DFT results

Formula & Symmetry & Case & Method & Remark & Result \\
\hline
tetragonal AgTa$_2$ & I4/mmm, No. 139 & - & PET-OMAD-S (machine-learned potential) & without LO-TO splitting & highest Γ-point phonon frequency 159 cm^-1 \\
Zn4SSeTe2 & Amm2 & - & HSE06 & - & electron effective mass 0.16 m_0 \\
tetragonal RuNb$_2$ & I4/mcm, No. 140 & - & PBEsol & - & K$_0$ 215 GPa \\
rhombohedral AuCa$_2$N & R$\bar{3}$m, No. 166 & - & PBEsol+D3(BJ) & - & formation energy per atom -1.0 eV per atom \\
ZrMo3CN & Imm2 & - & SevenNet-0 (machine-learned potential) & - & K$_0$ 253 GPa \\
NaCu2 & Fd-3m & - & r2SCAN+SOC & - & formation energy per atom 0.1 eV per atom \\
rhombohedral ZnGaIrCa & R3m, No. 160 & - & OFR2 & - & density of states within about 0.2 eV of the Fermi energy 0.537 states/eV per atom; Fermi velocity averaged over the Fermi surface 4.768 10⁵ m/s \\
graphite (C) & P63/mmc & +2% uniaxial strain along [1-100] & rVV10 & - & min. optical phonon freq. at Γ (imag. as negative) 52.74 cm^-1 \\